DFT results

With HSE06-D3(BJ) on r2SCAN+rVV10 geometries, we obtain for a bilayer of MoSSe (Se-Mo-S from the bottom) on WSe2 midway between AbA BcB and AbA CaC stacking (sites lettered from the bottom, anions in capitals, strained to a common lattice) (remark: not checked against measurements; sensitive to the layer spacing, which this method didn't relax) a relative energy with respect to AbA BcB stacking of 27.40 meV per unit cell.
With rev-vdW-DF2, we obtain for a bilayer of WSSe (Se-W-S from the bottom) on WSe2 in AbA AbA stacking (sites lettered from the bottom, anions in capitals, strained to a common lattice) (remark: not checked against measurements; sensitive to the choice of valence shells) a relative energy with respect to AbA BcB stacking of 68.88 meV per unit cell and a d_int (distance between the layers' facing atomic planes) of 3.800 angstrom.
Calculations on a bilayer of MoSSe (Se-Mo-S from the bottom) on MoSSe (S-Mo-Se from the bottom) with its upper layer shifted 1/6 of the cell's long diagonal from AbA AbA stacking (sites lettered from the bottom, anions in capitals, AbA BcB is at 1/3) with r2SCAN+rVV10 (remark: not checked against measurements) yield a relative energy with respect to AbA BcB stacking of 39.87 meV per unit cell, a d_int (distance between the layers' facing atomic planes) of 3.635 angstrom and an electrostatic potential difference (vacuum above minus vacuum below) of -6.0 mV.
With RPA@PBEsol on r2SCAN+rVV10 geometries, we obtain for a parallel bilayer of H-MoTe2 midway between AbA BcB and AbA CaC stacking (at -4% biaxial strain, sites lettered from the bottom, anions in capitals) (remark: not checked against measurements; sensitive to the layer spacing, which this method didn't relax) a relative energy with respect to AbA BcB stacking of 15.75 meV per unit cell.
With rev-vdW-DF2 in Quantum ESPRESSO on VASP's geometries, we obtain for a parallel bilayer of WS2 on MoS2 midway between AbA BcB and AbA CaC stacking (sites lettered from the bottom, anions in capitals, strained to a common lattice) (remark: not checked against measurements; sensitive to the choice of valence shells) a relative energy with respect to AbA BcB stacking of 14.82 meV per unit cell.
With r2SCAN+rVV10, we obtain for 2L WS2 (R-type, midpoint of the AbA BcB → AbA CaC path) (at -1% biaxial strain, sites lettered from the bottom, anions in capitals) (remark: not checked against measurements) a relative energy with respect to AbA BcB stacking of 13.24 meV per unit cell and a d_int (distance between the layers' facing atomic planes) of 3.250 angstrom.
Calculations on a bilayer of WSSe (S-W-Se from the bottom) on WSSe (Se-W-S from the bottom) midway between AbA BcB and AbA CaC stacking (sites lettered from the bottom, anions in capitals) with HSE06-D3(BJ) on r2SCAN+rVV10 geometries (remark: not checked against measurements; sensitive to the layer spacing, which this method didn't relax) yield a relative energy with respect to AbA BcB stacking of 26.43 meV per unit cell.
Calculations on a bilayer of H-MoSTe (Te-Mo-S from the bottom) on WSe2 midway between AbA BcB and AbA CaC stacking (sites lettered from the bottom, anions in capitals, strained to a common lattice) with rev-vdW-DF2 in Quantum ESPRESSO on VASP's geometries (remark: not checked against measurements; sensitive to the choice of valence shells) yield a relative energy with respect to AbA BcB stacking of 10.06 meV per unit cell.
Calculations on a bilayer of H-WSTe (S-W-Te from the bottom) on WSe2 in AbA AbA stacking (sites lettered from the bottom, anions in capitals, strained to a common lattice) with HSE06-D3(BJ) on r2SCAN+rVV10 geometries (remark: not checked against measurements; sensitive to the layer spacing, which this method didn't relax) yield a relative energy with respect to AbA BcB stacking of 150.84 meV per unit cell.
With optB86b-vdW, we obtain for 2L WSe2 (R-type, midpoint of the AbA BcB → AbA CaC path) (at -2% biaxial strain, sites lettered from the bottom, anions in capitals) (remark: not checked against measurements; sensitive to the choice of valence shells) a relative energy with respect to AbA BcB stacking of 14.39 meV per unit cell and a d_int (distance between the layers' facing atomic planes) of 3.337 angstrom.
With DFT (LDA), we obtain for 2L MoSe2 (R-type, midpoint of the AbA BcB → AbA CaC path) (at -4% biaxial strain, sites lettered from the bottom, anions in capitals) (remark: not checked against measurements) a relative energy with respect to AbA BcB stacking of 15.90 meV per unit cell and a d_int (distance between the layers' facing atomic planes) of 3.276 angstrom.
Calculations on a bilayer of MoSSe (S-Mo-Se from the bottom) on MoSe2 midway between AbA BcB and AbA CaC stacking (sites lettered from the bottom, anions in capitals, strained to a common lattice) with optB86b-vdW (remark: not checked against measurements; sensitive to the choice of valence shells) yield a relative energy with respect to AbA BcB stacking of 20.46 meV per unit cell and a d_int (distance between the layers' facing atomic planes) of 3.196 angstrom.
With DFT (LDA), we obtain for parallel-stacked bilayer MoS2 in AbA AbA registry (at -4% biaxial strain, sites lettered from the bottom, anions in capitals) (remark: not checked against measurements) a relative energy with respect to AbA BcB stacking of 57.26 meV per unit cell and a d_int (distance between the layers' facing atomic planes) of 3.673 angstrom.
Calculations on a bilayer of WSSe (S-W-Se from the bottom) on MoSSe (S-Mo-Se from the bottom) midway between AbA BcB and AbA CaC stacking (sites lettered from the bottom, anions in capitals, strained to a common lattice) with HSE06-D3(BJ) on r2SCAN+rVV10 geometries (remark: not checked against measurements; sensitive to the layer spacing, which this method didn't relax) yield a relative energy with respect to AbA BcB stacking of 31.21 meV per unit cell.
With r2SCAN+rVV10, we obtain for a parallel bilayer of MoSe2 on WSe2 with its upper layer shifted 1/6 of the cell's long diagonal from AbA AbA stacking (sites lettered from the bottom, anions in capitals, strained to a common lattice, AbA BcB is at 1/3) (remark: not checked against measurements) a relative energy with respect to AbA BcB stacking of 44.62 meV per unit cell, a d_int (distance between the layers' facing atomic planes) of 3.616 angstrom and an electrostatic potential difference (vacuum above minus vacuum below) of -31.4 mV.